Calculated properties

CdAl2O4 [R-3] by r2SCAN -> magnetic moment per atom 0.00 μ_B/atom